| Crystal | Space group | System | Theory | Remark | Result |
|---|---|---|---|---|---|
| In6 Ti5(001) | #71 | 19.8 Å thick | HSE | - | D(E) averaged from about 0.2 eV below to about 0.2 eV above EF 0.504 states/eV per atom |
| S2 Ti1 | #186 | two-dimensional (2D) nanosheet, number of layers: 5 | DFT-LDA | - | D(E) averaged from about 0.2 eV below to about 0.2 eV above EF 0.206 states/eV per atom |
| Co1 Fe1 Pt1 | #107 | - | PBEsol+SOC | - | D(E) averaged from about 0.2 eV below to about 0.2 eV above EF 1.147 states/eV per atom; maximum atom-resolved spin moment 2.705 Bohr magnetons; largest absolute orbital contribution to an atom's magnetic moment 0.064 Bohr magnetons |
| Ge2 In3 Mg3 Ni1 | #189 | - | DFT-LDA | - | D(E) averaged from about 0.2 eV below to about 0.2 eV above EF 0.291 states/eV per atom |
| LaScPd2Ga2 | P-3m1 | (10-10) surface, 15.4 Å film | mBEEF | - | D(E) averaged from about 0.2 eV below to about 0.2 eV above EF 0.754 states/eV per atom |
| YZr2N3 | P-3m1 | (10-10) surface, 14.2 Å film | HSE | - | D(E) averaged from about 0.2 eV below to about 0.2 eV above EF 0.271 states/eV per atom |
| Ba1 Ga1 Pd2(11-20) | #166 | 8.8 Å thick | r2SCAN+SOC | doubtful | D(E) averaged from about 0.2 eV below to about 0.2 eV above EF 0.511 states/eV per atom |
| Fe1 Nb1 S5 | #11 | two-dimensional (2D) nanosheet, number of layers: 2 | r2SCAN+rVV10 | doubtful: the cell isn't fully relaxed | D(E) averaged from about 0.2 eV below to about 0.2 eV above EF 0.201 states/eV per atom; near-EF spin polarization -45.18 %; maximum atom-resolved spin moment 1.660 Bohr magnetons |
| Y3Zn2Ga | P4/mmm | - | TASK | - | D(E) averaged from about 0.2 eV below to about 0.2 eV above EF 0.577 states/eV per atom |
| La1 Rh1 Sn2(001) | #63 | 9.2 Å thick | r²SCAN | - | D(E) averaged from about 0.2 eV below to about 0.2 eV above EF 0.663 states/eV per atom |
| Cu4 Y1 Zn2(101) | #139 | 11.6 Å thick | HSE | - | D(E) averaged from about 0.2 eV below to about 0.2 eV above EF 0.409 states/eV per atom |
| As1 N2 S1 Zr4(11-20) | #187 | 5.1 Å thick | r2SCAN+D3(BJ) | - | D(E) averaged from about 0.2 eV below to about 0.2 eV above EF 0.317 states/eV per atom |
| NbW | Fd-3m | - | GGA-PBEsol | - | D(E) averaged from about 0.2 eV below to about 0.2 eV above EF 0.620 states/eV per atom; Fermi velocity averaged over the Fermi surface 7.633 10⁵ m/s |
| Pb8 Te1(001) | #139 | 10.0 Å thick | DFT-LDA | - | D(E) averaged from about 0.2 eV below to about 0.2 eV above EF 0.490 states/eV per atom |
| Cu2 Pd1 Y4 Zn1 | #166 | - | r2SCAN+rVV10 | - | D(E) averaged from about 0.2 eV below to about 0.2 eV above EF 0.553 states/eV per atom |
| In1 Ir2 Mg1(110) | #225 | 11.1 Å thick | GGA-PBEsol | doubtful | D(E) averaged from about 0.2 eV below to about 0.2 eV above EF 0.552 states/eV per atom |
| VIr2 | I41/amd | (101) surface, 7.4 Å film | r²SCAN | - | D(E) averaged from about 0.2 eV below to about 0.2 eV above EF 0.811 states/eV per atom; near-EF spin polarization 8.48 %; maximum atom-resolved spin moment 0.755 Bohr magnetons |
| Ba1 In2 Rh1 | - | thin film exposing the (001) face, about 8 Å thick, with aluminum in place of the outermost indium | r²SCAN | - | D(E) averaged from about 0.2 eV below to about 0.2 eV above EF 0.287 states/eV per atom |
| TiTaNbRu3 | P4mm | (110) surface, 6.5 Å film | GGA-PBEsol | doubtful | D(E) averaged from about 0.2 eV below to about 0.2 eV above EF 0.898 states/eV per atom |
| Ga1 La1 Ni2(10-10) | #194 | 10.8 Å thick | GGA-PBEsol | doubtful | D(E) averaged from about 0.2 eV below to about 0.2 eV above EF 0.730 states/eV per atom |
| Co3NiSiGe | Pmn21 | (100) surface, 5.5 Å film | SOGGA | - | D(E) averaged from about 0.2 eV below to about 0.2 eV above EF 1.094 states/eV per atom; near-EF spin polarization -47.31 %; maximum atom-resolved spin moment 1.165 Bohr magnetons |
| Zr4TiC5 | I4/mmm | - | EV93 | - | D(E) averaged from about 0.2 eV below to about 0.2 eV above EF 0.143 states/eV per atom |
| Ti4FeRh | P4/mmm | (110) surface, 4.2 Å film | HSE | doubtful | D(E) averaged from about 0.2 eV below to about 0.2 eV above EF 0.711 states/eV per atom |
| Ag1 Au2 Pd3 Sn6(100) | #12 | 6.6 Å thick | GGA-PBEsol | - | D(E) averaged from about 0.2 eV below to about 0.2 eV above EF 0.446 states/eV per atom |
| Al5 La1 Y4(101) | #123 | 10.6 Å thick | v2-sregTM | - | D(E) averaged from about 0.2 eV below to about 0.2 eV above EF 0.723 states/eV per atom |
| Ta5Nb4Ru | P4/mmm | (101) surface, 9.5 Å film | GGA-PBEsol | - | D(E) averaged from about 0.2 eV below to about 0.2 eV above EF 1.000 states/eV per atom |
| C1 Ta1 Ti1 Zn1(11-20) | #160 | 9.2 Å thick | HISS+SOC | - | D(E) averaged from about 0.2 eV below to about 0.2 eV above EF 0.332 states/eV per atom |
| N1 Ti1 Zr1 | #59 | - | r2SCAN+SOC | - | D(E) averaged from about 0.2 eV below to about 0.2 eV above EF 0.676 states/eV per atom |
| Ag7 In3(100) | #12 | 14.6 Å thick | WC | doubtful | D(E) averaged from about 0.2 eV below to about 0.2 eV above EF 0.353 states/eV per atom |
| Ga5 Ir6 Ni1 | - | thin film exposing the (001) face, film thickness ~13 Å, {110}-oriented with respect to the parent cubic axes | GGA-PBEsol | - | D(E) averaged from about 0.2 eV below to about 0.2 eV above EF 0.628 states/eV per atom; near-EF spin polarization -6.15 %; maximum atom-resolved spin moment 0.367 Bohr magnetons |
| Ge1 Si1 Ta4 | - | thin film exposing the (101) face, around 8 Å in thickness | r²SCAN | - | D(E) averaged from about 0.2 eV below to about 0.2 eV above EF 0.730 states/eV per atom |
| Ag1 Al1 Zr1(11-20) | #194 | 4.5 Å thick | rev-vdW-DF2 | - | D(E) averaged from about 0.2 eV below to about 0.2 eV above EF 1.026 states/eV per atom |